Computed values

According to r²SCAN, ordered Sn0.125Ge0.75Si0.125 in R3m, #160 has a lattice constant a of 4.078 Å, a lattice constant c of 39.95 Å, a density of 5.045 g/cm³ and a mean distance to the nearest neighbour of 2.458 Å. At the HSE level, Cd3HgSe3Te in Cm, #8 shows a lattice constant a of 16.35 Å, a lattice constant b of 4.429 Å, a lattice constant c of 7.650 Å, a density of 6.119 g/cm³, a mean distance to the nearest neighbour of 2.688 Å and a β of the conventional cell of 117.9 °. At the r²SCAN level, ordered CoGa0.5Al0.5 in Fm-3m, #225 shows a lattice constant a of 5.665 Å, a density of 7.840 g/cm³ and a mean distance to the nearest neighbour of 2.453 Å. At the HSE level, BaHf3S8Sr in Cm, #8 shows a lattice constant a of 14.60 Å, a lattice constant b of 7.618 Å, a lattice constant c of 6.521 Å, a density of 4.907 g/cm³, a mean distance to the nearest neighbour of 2.593 Å and a β of the conventional cell of 108.4 °.